Simulation summary

At the GGA-PBEsol level, (Sr, Hf)-codoped w-AlN with Sr on 25% and Hf on 25% of cation sites (σ = 0, monodomain, single SQS configuration, Al24Sr12Hf12N48) (remark: not checked against measurements) shows an elastic stiffness C11 of 197 GPa, an elastic stiffness C12 of 108 GPa, an elastic stiffness C13 of 102 GPa, an elastic stiffness C33 of 142 GPa and an elastic stiffness C44 of 61 GPa.
At the DFT-LDA level, Gd-doped polar orthorhombic Hf0.5Zr0.5O2 (Pca2₁) with Gd on 6.25% of cation sites and charge-compensating vacancies on 1.56% of O sites ((001) film, -1% biaxial strain, Hf15Zr15Gd2O63 SQS cell, single domain, axis 1 = long axis, axis 3 ∥ P (fluorite reference)) (remark: not checked against measurements) shows an elastic stiffness C11 of 420 GPa, an elastic stiffness C22 of 390 GPa, an elastic stiffness C33 of 392 GPa, an elastic stiffness C23 of 140 GPa, an elastic stiffness C13 of 144 GPa and an elastic stiffness C12 of 186 GPa.
According to r2SCAN meta-GGA, boron-doped wurtzite AlN (4.17% of cation sites) ((0001) thin film under -1% biaxial strain, one quasirandom Al46B2N48 supercell, monodomain state) (remark: not checked against measurements) has an elastic stiffness C11 of 435 GPa, an elastic stiffness C12 of 155 GPa, an elastic stiffness C13 of 109 GPa, an elastic stiffness C33 of 420 GPa and an elastic stiffness C44 of 122 GPa.
At the GGA-PBEsol level, (Sr, Ti)-codoped w-AlN with Sr on 4.17% and Ti on 4.17% of cation sites (σ = 0, monodomain, single SQS configuration, Al44Sr2Ti2N48) (remark: not checked against measurements) shows an elastic stiffness C11 of 337 GPa, an elastic stiffness C12 of 135 GPa, an elastic stiffness C13 of 112 GPa, an elastic stiffness C33 of 308 GPa and an elastic stiffness C44 of 99 GPa.
At the DFT-LDA level, scandium-doped wurtzite GaN (25% of cation sites) ((0001) thin film under -3% biaxial strain, one quasirandom Ga36Sc12N48 supercell, monodomain state) (remark: not checked against measurements) shows an elastic stiffness C11 of 331 GPa, an elastic stiffness C12 of 174 GPa, an elastic stiffness C13 of 139 GPa, an elastic stiffness C33 of 345 GPa and an elastic stiffness C44 of 64 GPa.
According to r2SCAN meta-GGA, (Mg, Zr)-codoped w-AlN with Mg on 8.33% and Zr on 8.33% of cation sites (σ = 0, monodomain, single SQS configuration, Al40Mg4Zr4N48) (remark: not checked against measurements) has an elastic stiffness C11 of 352 GPa, an elastic stiffness C12 of 139 GPa, an elastic stiffness C13 of 113 GPa, an elastic stiffness C33 of 304 GPa and an elastic stiffness C44 of 108 GPa.
According to r2SCAN meta-GGA, (Zn, Hf)-codoped w-AlN with Zn on 8.33% and Hf on 8.33% of cation sites ((0001) thin film under -1% biaxial strain, one quasirandom Al40Zn4Hf4N48 supercell, monodomain state) (remark: not checked against measurements) has an elastic stiffness C11 of 377 GPa, an elastic stiffness C12 of 154 GPa, an elastic stiffness C13 of 116 GPa, an elastic stiffness C33 of 349 GPa and an elastic stiffness C44 of 103 GPa.
At the GGA-PBEsol level, Be-doped polar orthorhombic HfO2 (Pca2₁) with Be on 3.12% of cation sites and charge-compensating vacancies on 1.56% of O sites ((111) film, 0% biaxial strain, Hf31BeO63 SQS cell, single domain, axis 1 = long axis, axis 3 ∥ P (fluorite reference)) (remark: not checked against measurements) shows an elastic stiffness C11 of 360 GPa, an elastic stiffness C22 of 370 GPa, an elastic stiffness C33 of 358 GPa, an elastic stiffness C23 of 119 GPa, an elastic stiffness C13 of 112 GPa and an elastic stiffness C12 of 143 GPa.
According to GGA-PBEsol, wurtzite Al0.75Sc0.25N carrying Mg on the cation sublattice at 4.17% site occupancy and O on the anion sublattice at 4.17% site occupancy (σ = 0, monodomain, single SQS configuration, Al34Sc12Mg2N46O2) (remark: not checked against measurements) has an elastic stiffness C11 of 301 GPa, an elastic stiffness C12 of 143 GPa, an elastic stiffness C13 of 127 GPa, an elastic stiffness C33 of 212 GPa and an elastic stiffness C44 of 96 GPa.
According to r2SCAN meta-GGA, wurtzite AlN with Mg on 12.5% of the cation sites and Hf on 12.5% of the cation sites, with the dopants confined to every second basal plane (stress-free, Al36Mg6Hf6N48 cell, single domain) (remark: not checked against measurements) has an elastic stiffness C11 of 330 GPa, an elastic stiffness C12 of 131 GPa, an elastic stiffness C13 of 115 GPa, an elastic stiffness C33 of 289 GPa and an elastic stiffness C44 of 99 GPa.
At the r2SCAN meta-GGA level, Ba-doped polar orthorhombic ZrO2 (Pca2₁) with Ba on 3.12% of cation sites and charge-compensating vacancies on 1.56% of O sites ((001) film, -3% biaxial strain, Zr31BaO63 SQS cell, single domain, axis 1 = long axis, axis 3 ∥ P (fluorite reference)) (remark: not checked against measurements) shows an elastic stiffness C11 of 433 GPa, an elastic stiffness C22 of 349 GPa, an elastic stiffness C33 of 387 GPa, an elastic stiffness C23 of 144 GPa, an elastic stiffness C13 of 133 GPa and an elastic stiffness C12 of 194 GPa.
According to r2SCAN meta-GGA, Ge-doped wurtzite Al0.67Sc0.33N with Ge on 6.25% of cation sites and charge-compensating vacancies on 2.08% of cation sites (σ = 0, monodomain, single SQS configuration, Al28Sc16Ge3N48) (remark: not checked against measurements) has an elastic stiffness C11 of 294 GPa, an elastic stiffness C12 of 138 GPa, an elastic stiffness C13 of 119 GPa, an elastic stiffness C33 of 204 GPa and an elastic stiffness C44 of 96 GPa.